Computed values

Within PBEsol, Rh2AgZn3 (Cmmm, No. 65) (remark: without LO-TO splitting) is found to have a highest phonon wavenumber at q = 0 (without LO–TO splitting) of 232 cm^-1.
RuIrCo4 (Amm2) was studied in SevenNet-0 (machine-learned potential) (remark: without LO-TO splitting), where its highest phonon wavenumber at q = 0 (without LO–TO splitting) equals 266 cm^-1.
TiNbSi4 (C2/m, No. 12) was studied in MACE-MPA-0 (machine-learned potential) (remark: without LO-TO splitting), where its highest phonon wavenumber at q = 0 (without LO–TO splitting) equals 396 cm^-1.
Within PBEsol, MnAu2Ga (Fm-3m, No. 225) (remark: without LO-TO splitting) is found to have a highest phonon wavenumber at q = 0 (without LO–TO splitting) of 172 cm^-1.
LaRhAsF (P4/nmm, No. 129) was studied in PBEsol (remark: without LO-TO splitting), where its highest phonon wavenumber at q = 0 (without LO–TO splitting) equals 266 cm^-1.
PdNi (C2/m) was studied in PBEsol (remark: without LO-TO splitting), where its highest phonon wavenumber at q = 0 (without LO–TO splitting) equals 265 cm^-1.
Ta4InSe4S4 (F-43m) was studied in PBEsol (remark: without LO-TO splitting), where its highest phonon wavenumber at q = 0 (without LO–TO splitting) equals 396 cm^-1.
BaNi3Ga2 (P-1) was studied in PBEsol (remark: without LO-TO splitting), where its highest phonon wavenumber at q = 0 (without LO–TO splitting) equals 283 cm^-1.
TiTa8 (I4/mmm, No. 139) was studied in PBEsol (remark: without LO-TO splitting), where its highest phonon wavenumber at q = 0 (without LO–TO splitting) equals 206 cm^-1.
Within PBEsol, Sc2TiB6 (P6/mmm, No. 191) (remark: without LO-TO splitting) is found to have a highest phonon wavenumber at q = 0 (without LO–TO splitting) of 863 cm^-1.
Within PET-OMat-S (machine-learned potential), BaFeP (P4/nmm) (remark: without LO-TO splitting) is found to have a highest phonon wavenumber at q = 0 (without LO–TO splitting) of 384 cm^-1.
Within PET-OMAD-S (machine-learned potential), Mg3Y4Bi (R-3m, No. 166) (remark: without LO-TO splitting) is found to have a highest phonon wavenumber at q = 0 (without LO–TO splitting) of 217 cm^-1.
Within PBEsol, NbCo5 (Cmmm, No. 65) (remark: without LO-TO splitting) is found to have a highest phonon wavenumber at q = 0 (without LO–TO splitting) of 281 cm^-1.
FrSnTe3 (P-1) was studied in PET-MAD-S 1.6 (machine-learned potential) (remark: without LO-TO splitting), where its highest phonon wavenumber at q = 0 (without LO–TO splitting) equals 197 cm^-1.
Within MACE-MPA-0 (machine-learned potential), Co4Ni5 (I4/mmm, No. 139) (remark: without LO-TO splitting) is found to have a highest phonon wavenumber at q = 0 (without LO–TO splitting) of 251 cm^-1.
Pt4CuSn (C2/m, No. 12) was studied in MACE-MPA-0 (machine-learned potential) (remark: without LO-TO splitting), where its highest phonon wavenumber at q = 0 (without LO–TO splitting) equals 191 cm^-1.